formula & case & theory & result \\
\hline
transition state of the gas-phase protolysis Mo((CH3)3CN)2Cl2 + N2H4 → Mo((CH3)3CN)2(NH2NH)Cl + HCl & step 1 of 2 on the singlet surface & ωB97X-D3(BJ) & Mo-Cl bond length (bond that breaks during the reaction) 3.72 angstrom; Mayer bond order for the molybdenum–chlorine bond that undergoes cleavage in the reaction 0.09; H-N bond length (bond that breaks during the reaction) 1.07 angstrom; Mayer bond order for the hydrogen–nitrogen bond that undergoes cleavage in the reaction 0.76; Mo-N internuclear distance for the bond formed in going from reactants to products 2.11 angstrom; Mo-N MBO (bond formed on reaction) 1.00 \\
initial complex of MoO(CH$_3$)$_2$Cl$_2$ with Al(CH$_3$)$_3$ on the gas-phase ligand-exchange pathway to MoO(CH$_3$)$_3$Cl + Al(CH$_3$)$_2$Cl & multiplicity = 1 & ωB97X-D3(BJ) & Mo-Cl bond length (bond that breaks during the reaction) 2.33 angstrom; Mayer bond order for the molybdenum–chlorine bond that undergoes cleavage in the reaction 0.89; Al-C bond length (bond that breaks during the reaction) 1.97 angstrom; Mayer bond order for the aluminum–carbon bond that undergoes cleavage in the reaction 1.01; Mo-C internuclear distance for the bond formed in going from reactants to products 3.65 angstrom; Mo-C MBO (bond formed on reaction) 0.03 \\
gas-phase formation of MoCl$_2$F$_4$ and HF from MoClF$_5$ and HCl by protonolysis & - & ωB97X-D3(BJ) & Mo-Cl distance (new bond, first product) 2.24 angstrom; first-product Mayer bond order for the newly created Mo–Cl bond 1.21; q_Mo (Hirshfeld, product 1) 0.99 e; new H–F bond length in the second product 0.93 angstrom; MBO of the newly formed H–F bond in product 2 0.97 \\
reactant-side complex (gas-phase protolysis, MoO$_2$(OH)Cl + H$_2$O → MoO$_2$(OH)$_2$ + HCl) & multiplicity = 1 & ωB97X-D3(BJ) & Mo-Cl bond length (bond that breaks during the reaction) 2.30 angstrom; Mayer bond order for the molybdenum–chlorine bond that undergoes cleavage in the reaction 0.90; H-O bond length (bond that breaks during the reaction) 0.97 angstrom; Mayer bond order for the hydrogen–oxygen bond that undergoes cleavage in the reaction 0.96; Mo-O internuclear distance for the bond formed in going from reactants to products 2.43 angstrom; Mo-O MBO (bond formed on reaction) 0.26 \\
MoCl$_5$···SiH$_3$OH reactant complex on the gas-phase pathway to Mo(OSiH$_3$)Cl$_4$ + HCl & doublet; second reactant: a molecular model of a lone silanol, in its smallest model; surface modeled: silica & ωB97X-D3(BJ) & Mo-Cl bond length (bond that breaks during the reaction) 2.30 angstrom; Mayer bond order for the molybdenum–chlorine bond that undergoes cleavage in the reaction 1.06; H-O bond length (bond that breaks during the reaction) 0.97 angstrom; Mayer bond order for the hydrogen–oxygen bond that undergoes cleavage in the reaction 0.91; Mo-O internuclear distance for the bond formed in going from reactants to products 2.27 angstrom; Mo-O MBO (bond formed on reaction) 0.30 \\